Computed values

PBEsol gives In$_{4}$Cu$_{2}$AsPSe$_{4}$ (No. 21) a formation energy from the elements of -0.33 eV/atom.

LDA predicts that Cu2ZnGeS2Se2 (Fmm2) (remark: doubtful: it includes the strain energy of another functional's geometry) has a formation energy from the elements of -0.42 eV/atom.

AM05 gives U2NiCdSn2 (P-6m2) (remark: doubtful: it includes the strain energy of another functional's geometry) a formation energy from the elements of 0.03 eV/atom.

PBEsol gives Ba3Ta2O3S4 (P63) a formation energy from the elements of -2.22 eV/atom.

PBEsol gives Co$_{2}$Cr (No. 62) a formation energy from the elements of -0.03 eV/atom.

LDA gives CuAgAl$_2$Te$_4$ (Ama2, orthorhombic) (remark: doubtful: it includes the strain energy of another functional's geometry) a formation energy from the elements of -0.20 eV/atom.

SG4 predicts that Li$_{4}$Sr$_{3}$Si$_{2}$ (No. 12) (remark: doubtful: it includes the strain energy of another functional's geometry) has a formation energy from the elements of -0.18 eV/atom.

PBEsol gives InLiLaCa (No. 215) a formation energy from the elements of -0.28 eV/atom.

r2SCAN gives AgRb$_{5}$O$_{2}$S (No. 123) a formation energy from the elements of -1.10 eV/atom.

LDA gives IrCo$_{3}$Ge$_{4}$ (No. 12) (remark: doubtful: it includes the strain energy of another functional's geometry) a formation energy from the elements of -0.30 eV/atom.

r2SCAN gives LaRhP (P63/mmc) a formation energy from the elements of -1.38 eV/atom.

optB88-vdW predicts that Pb$_{4}$GeS$_{5}$ (No. 79) (remark: doubtful: it includes the strain energy of another functional's geometry) has a formation energy from the elements of -0.66 eV/atom.

HSE06 gives WYN$_{3}$ (No. 12) a formation energy from the elements of -1.02 eV/atom.

r2SCAN gives ZrCu$_{2}$Tl$_{2}$Se$_{4}$ (No. 12) a formation energy from the elements of -0.80 eV/atom.

vdW-DF-C09 gives NiHgC$_{4}$N$_{4}$S$_{4}$ (No. 82) (remark: doubtful: it includes the strain energy of another functional's geometry) a formation energy from the elements of 0.28 eV/atom.

r2SCAN gives SnInCo$_{2}$Ir$_{2}$Hf$_{2}$ (No. 115) a formation energy from the elements of -0.54 eV/atom.

PBEsol gives CuBiTe2 (I-42d) a formation energy from the elements of 0.02 eV/atom. In the lab, CuBiTe2 (phase not stated) shows a formation enthalpy of -61.3 kJ/mol, or -0.159 eV/atom (298 K, EMF).

PET-MAD-S 1.6 (machine-learned potential) gives CuPd$_{6}$ (No. 148) a formation energy from the elements of -0.04 eV/atom.

PET-OMat-S+D3(BJ) (machine-learned potential) predicts that NiPt$_{2}$Zr$_{3}$Ge$_{3}$ (No. 156) has a formation energy from the elements of -0.91 eV/atom.

r2SCAN gives GaAlNi$_{3}$W (No. 99) a formation energy from the elements of -0.31 eV/atom.

optB88-vdW gives Sc6GeTe4S (C2/m) (remark: doubtful: it includes the strain energy of another functional's geometry) a formation energy from the elements of -1.30 eV/atom.

PET-MAD-S 1.6 (machine-learned potential) gives K$_2$PbSnGeSe$_4$ (Cm, monoclinic) a formation energy from the elements of -0.80 eV/atom.

SCAN gives Pt$_{2}$TaSe$_{4}$STe (No. 8) (remark: doubtful: it includes the strain energy of another functional's geometry) a formation energy from the elements of -0.50 eV/atom.

OFR2 predicts that GeBi$_{2}$Se$_{4}$ (No. 166) (remark: doubtful: it includes the strain energy of another functional's geometry) has a formation energy from the elements of -0.07 eV/atom.